First-principles data

When cubic CuIn$_{31}$P$_{32}$ in P$\bar{4}$3m, #215 is calculated with r2SCAN+rVV10, the net magnetic moment μ is 0.00 μB per atom.
We ran r2SCAN on hexagonal La$_{2}$RhSi$_{3}$ in P6/mmm, #191 and found that its net magnetic moment μ is 0.00 μB per atom.
When triclinic Ba$_{2}$CoZr$_{3}$F$_{20}$ in P1, #1 is calculated with r2SCAN (remark: the magnetic order is undecided), the net magnetic moment μ is 0.19 μB per atom.
We ran r2SCANh on triclinic NiW$_{23}$N$_{48}$ in P1, #1 and found that its net magnetic moment μ is 0.06 μB per atom.
When monoclinic ordered AgTe$_{0.5}$Se$_{0.5}$ in Cm, #8 is calculated with r2SCAN+rVV10, the net magnetic moment μ is 0.00 μB per atom.
We ran r2SCAN+rVV10 on OsSi4P4 in P1 and found that its net magnetic moment μ is 0.00 μB per atom.
We ran r2SCAN on tetragonal Rh$_{5}$CdGa$_{4}$ in P4/mmm, #123 and found that its net magnetic moment μ is 0.00 μB per atom.
We ran r2SCAN on orthorhombic Ti$_{3}$MoGa$_{2}$ in Cmmm, #65 and found that its net magnetic moment μ is 0.00 μB per atom.
When rhombohedral Ni$_{16}$Sn$_{15}$GeO$_{48}$ in R3, #146 is calculated with HSE06 (remark: the magnetic order is undecided), the net magnetic moment μ is 0.00 μB per atom.
When monoclinic La$_{28}$CoPd$_{11}$ in Cm, #8 is calculated with r2SCAN (remark: the magnetic order is undecided), the net magnetic moment μ is 0.00 μB per atom.
When TaNb2Mo2 in Cmcm is calculated with r2SCAN, the net magnetic moment μ is 0.00 μB per atom.
When orthorhombic SrNiIr in Imma, #74 is calculated with r2SCAN, the net magnetic moment μ is 0.11 μB per atom.
We ran r2SCAN+rVV10 on Au2Bi in Fd-3m and found that its net magnetic moment μ is 0.00 μB per atom.
We ran r2SCAN on Gd24Ga7AlO48 in Cm (remark: the magnetic order is undecided) and found that its net magnetic moment μ is 0.00 μB per atom.
When YCd3 in Cmcm is calculated with PBEsol, the net magnetic moment μ is 0.00 μB per atom.
We ran r2SCAN+rVV10 on Sc2HfN3 in P-3m1 and found that its net magnetic moment μ is 0.00 μB per atom.
We ran r2SCAN on Ru63Cu in Fmm2 and found that its net magnetic moment μ is 0.00 μB per atom.
When tetragonal Ca$_{7}$Ge$_{3}$N$_{2}$ in I4/mmm, #139 is calculated with r2SCAN, the net magnetic moment μ is 0.00 μB per atom.
When Zn16PO15 in Cm is calculated with B3LYP, the net magnetic moment μ is 0.00 μB per atom.
When TaIn31Sn16S16 in P1 is calculated with r2SCAN+rVV10, the net magnetic moment μ is 0.00 μB per atom.
We ran PBEsol on tetragonal HfVGe in P4/nmm, #129 and found that its net magnetic moment μ is 0.00 μB per atom.
We ran r2SCAN+U on monoclinic Cr$_{2}$V$_{4}$O$_{13}$ in P2$_{1}$/c, #14 and found that its net magnetic moment μ is 0.00 μB per atom.
When wurtzite BeTe is calculated with r2SCAN+rVV10, the net magnetic moment μ is 0.00 μB per atom.
When TiCr3Al2C2 in P3m1 is calculated with r2SCAN, the net magnetic moment μ is 0.00 μB per atom.